Computed values

According to transition-state theory on HSE06-D3(BJ)//r2SCAN+rVV10, the reaction [C2H6N]* + HfCl4 → Cl* + [C2H6N]HfCl3* at a full inhibitor layer of (dimethylamino)trimethylsilane (bound by SiMe3(NMe2) → SiC3H9* + C2H6N*; 0.8 per nm²) on pristine amorphous HfO2 (1.19 nm² cell, gas at 10 Pa) (remark: not checked against measurements; a higher saddle may lie on the way; an upper limit; in the adsorbed product the ligand only bridges to the surface; one patch of a glass that a learned potential made; other bonds change too; with estimated vibrations) has a log10 of the site-normalised net rate (s⁻¹) at 150 °C, parallel reactions not considered of 4.2, a log10 of the site-normalised net rate (s⁻¹) at 250 °C, parallel reactions not considered of 4.1 and a log10 of the site-normalised net rate (s⁻¹) at 350 °C, parallel reactions not considered of 4.1.